Mg3VO4 (Pm-3m), temperature: 300
functional: Boltzmann equation in PET-OMat, on a structure that the potential relaxed and DFT didn't
remark: without scattering by spins
lattice thermal conductivity along b at 300 K by the Boltzmann equation in a learned potential: 26.98 W/(m K)
lattice thermal conductivity along c at 300 K by the Boltzmann equation in a learned potential: 26.98 W/(m K)

CuAl2Si2As5 (C2)
functional: HSE06
lattice thermal conductivity along a at 300 K by the Boltzmann equation in HSE06: 23.34 W/(m K)
lattice thermal conductivity along b at 300 K by the Boltzmann equation in HSE06: 23.47 W/(m K)
lattice thermal conductivity along c at 300 K by the Boltzmann equation in HSE06: 23.75 W/(m K)
free path beyond which half of the heat is carried at 300 K by the Boltzmann equation in HSE06: 376.1 nm
mean lattice thermal conductivity with one isotope of each element at 300 K by the Boltzmann equation in HSE06: 23.78 W/(m K)
share of the heat-carrying phonons' scattering that is by four-phonon collisions at 300 K by the Boltzmann equation in HSE06: 10.4 %

CaTi4N5 (R-3m)
functional: r2SCAN
volume: 10.2 Å³ per atom

Hf14Zr2C9 (P3m1)
functional: PBEsol
density: 12.05 g/cm³
energy above competing phases: 47 meV/atom
states at Fermi level: 0.43 per eV per atom

LiScPt (F-43m)
functional: r2SCAN
formation energy: -0.71 eV per atom

Fr2Rb2Se (R-3m)
functional: r2SCAN
density: 3.17 g/cm³

Y4Zr3O12 (110) surface (C2/m)
functional: r2SCAN
surface energy: 1.06 J/m²

Ba4Bi3F4 (I4/mmm)
functional: r2SCAN+rVV10
volume: 29.0 Å³ per atom

RbCu2TaTe4 (Ama2), temperature: 300
functional: Boltzmann equation in PET-MAD, on a structure that the potential relaxed and DFT didn't
share of the lattice thermal conductivity that is tunnelling between modes at 300 K by the Boltzmann equation in a learned potential: 24.88 %
share of the heat-carrying phonons' scattering that is by four-phonon collisions at 300 K by the Boltzmann equation in a learned potential: 19.1 %
free path beyond which half of the heat is carried at 300 K by the Boltzmann equation in a learned potential: 4.1 nm
lattice thermal conductivity along a at 300 K by the Boltzmann equation in a learned potential: 0.28 W/(m K)
lattice thermal conductivity along b at 300 K by the Boltzmann equation in a learned potential: 0.19 W/(m K)
lattice thermal conductivity along c at 300 K by the Boltzmann equation in a learned potential: 0.44 W/(m K)

zinc-blende GaN, temperature: 300, grain: 20
functional: Boltzmann equation in the hybrid HSE06
mean lattice thermal conductivity at 300 K by the Boltzmann equation in HSE06: 226.45 W/(m K)
lattice thermal conductivity in its worst direction at 300 K by the Boltzmann equation in HSE06: 226.45 W/(m K)
ratio of the best direction's lattice thermal conductivity to the worst's at 300 K by the Boltzmann equation in HSE06: 1.00
mean width of the phonons, as a share of their frequency, at 300 K by the Boltzmann equation in HSE06: 0.16 %
share of the lattice thermal conductivity that is tunnelling between modes at 300 K by the Boltzmann equation in HSE06: 0.59 %
mean lattice thermal conductivity in HSE06 at 300 K in grains of 20 nm: 22.9 W/(m K)
experiment: GaN (P63mc): thermal conductivity 2 W/(cm K) (approximate)

MgHf3N4 (Pm-3m), spin-orbit: if heavy
functional: the Boltzmann equation for a metal (on r2SCAN's electron-phonon coupling, with PBEsol's spin-orbit correction)
phonon-limited resistivity at 300 K: 16.50 μΩ cm
phonon-limited resistivity at 300 K along the best direction in r2SCAN, with any correction for spin-orbit coupling: 16.50 μΩ cm
ratio of the highest to the lowest resistivity by direction in r2SCAN, with any correction for spin-orbit coupling: 1.00
mean free path of electrons at 300 K in r2SCAN, with any correction for spin-orbit coupling: 7.9 nm
Drude lifetime of the electrons at 300 K in r2SCAN, with any correction for spin-orbit coupling: 6.6 fs
resistivity at 300 K of a square wire 8 nm wide in r2SCAN, with any correction for spin-orbit coupling: 25.0 μΩ cm

AuInO2 (R-3m), temperature: 300
functional: r2SCAN+rVV10
lattice thermal conductivity in its best direction at 300 K by the Boltzmann equation in r2SCAN: 35.50 W/(m K)
mean lattice thermal conductivity with one isotope of each element at 300 K by the Boltzmann equation in r2SCAN: 25.87 W/(m K)
share of the heat-carrying phonons' scattering that is by four-phonon collisions at 300 K by the Boltzmann equation in r2SCAN: 15.2 %
free path beyond which half of the heat is carried at 300 K by the Boltzmann equation in r2SCAN: 77.9 nm
lattice thermal conductivity along a at 300 K by the Boltzmann equation in r2SCAN: 21.01 W/(m K)
lattice thermal conductivity along b at 300 K by the Boltzmann equation in r2SCAN: 21.01 W/(m K)

BeAl2O4 (Fd-3m)
functional: DD-r2SCANH
theoretical band gap: 10.77 eV
experiment: BeAl2O4 (Pnma): band gap 9.0 eV (approximate value)

Ag6Sn (R-3m)
functional: r2SCAN
volume: 18.2 Å³ per atom

ZnMn2WN4 (P-42m), temperature: 300
functional: Boltzmann equation in the hybrid HSE06
mean width of the phonons, as a share of their frequency, at 300 K by the Boltzmann equation in HSE06: 0.65 %
share of the lattice thermal conductivity that is tunnelling between modes at 300 K by the Boltzmann equation in HSE06: 0.31 %

LuBiAlTe3 (P-3m1)
functional: r2SCAN+D4
formation energy: -0.82 eV per atom

Ba2V2O5 (P4/mmm)
functional: r2SCAN
volume: 13.9 Å³ per atom

Zn4Sb2Te3 (105) surface (P21212)
functional: r2SCAN+rVV10
surface energy: 0.47 J/m²

Cu3GeSe4 (I-42m)
functional: r2SCAN
formation energy: -0.31 eV per atom

Co3PtBe4 (P4/mmm)
functional: Meep, on r2SCAN
contrast of the mask's dense lines: 97.0 %
mask's difference in best focus between two pitches: 6.5 nm

RbInSb4 (001) surface (C2)
functional: r2SCAN+rVV10
remark: may be polar
surface energy: 0.44 J/m²

C11b NbSi2 (101) surface (I4/mmm)
functional: r2SCAN
surface energy: 2.02 J/m²

orthorhombic MgSiN2 (210) surface (Pna21)
functional: r2SCAN
surface energy: 2.25 J/m²

Ba4YBi2TaO12 (P2/m)
functional: r2SCAN
energy above competing phases: 14 meV/atom